DFT results

wurtzite GaN alloyed with Mg and Hf at 8.33% and 8.33% of the cation sites, respectively, cell and ions relaxed to zero stress, one Ga40Mg4Hf4N48 SQS cell, single ferroelectric domain by DFT-r2SCAN (remark: not checked against measurements) => piezoelectric constant e33 1.17 C/m², piezoelectric constant e31 -0.46 C/m², piezoelectric constant e15 -0.27 C/m², piezoelectric constant e31,f of a clamped film -0.84 C/m²